Simulation summary

Crystal  Case  Method  Remark  Result
OH-terminated α-cristobalite SiO2(101) (4.9 single silanols/nm²)  etch step (*NH)3SiF + HF(g) + HF(g) → (*NH)2SiF2 + *NH2 + HF(g) (HF breaking the Si-N back bond, with a second HF as the proton's relay; NH in place of three of the site's O neighbours), cell area 1.63 nm²  RPBE//r2SCAN+rVV10  r2SCAN+rVV10 missed its lab check on barriers; a higher saddle may lie on the way; the saddle covers only a later part of the step  forward activation barrier starting from the adsorbed reactant 0.58 eV; TS energy relative to separated reactants 0.05 eV
Ge(111), with one H on each top Ge atom  etch step (*Ge)SiI3 + HF(g) → *GeH + SiI3F(g) (HF breaking the last Si-Ge back bond), 1.25 nm² cell  RPBE//r2SCAN+rVV10  r2SCAN+rVV10 missed its lab check on barriers; a lower path may exist  E(TS) − E(adsorbed reactants) 1.87 eV; barrier height relative to the separated reactants 1.85 eV; reverse barrier from the adsorbed products 3.01 eV
β-Si3N4(0001) with surface group densities of 6.0 nm⁻² for NH2 and 6.0 nm⁻² for NH  etch step (*N)2(*NH)SiBr + HF(g) → (*N)2(*NH)SiF + HBr(g) (HF replacing Br), in-plane cell area of 1.50 nm²  HSE06-D3(BJ)//r2SCAN+rVV10 with a CCSD(T) cluster correction  r2SCAN+rVV10 missed its lab check on barriers  E(TS) − E(adsorbed reactants) 1.89 eV
mono-F-terminated Si(100)-(2×1) (one F bonded to each dimer atom)  etch step (*Si)GeF3 → *SiF + GeF2(g) (GeF2 leaving; once the site has reacted with 2 F2; Ge in place of the reacting Si atom), cell area 1.18 nm²  HSE06-D3(BJ)//r2SCAN+rVV10  r2SCAN+rVV10 missed its lab check on barriers  activation energy 1.20 eV